AlN (hexagonal, P63mc) with 2.78% As occupancy on the N site (1.3×10²¹ cm⁻³), neutral dopants arranged periodically, fixed undoped r2SCAN cell, without spin-orbit interaction | LAK on r2SCAN geometries (remark: not checked against measurements; the valence band edge is ill-defined) | calculated band centre of the As p gap band above the VBM: 0.81 eV | calculated onset of the As p impurity band in the band gap, measured from the valence band top: 0.49 eV | calculated upper edge of the As p gap level relative to the VBM: 1.08 eV | electron occupancy of the As p-derived defect level in the gap: 100 % | As character of the As p-like in-gap state: 37 %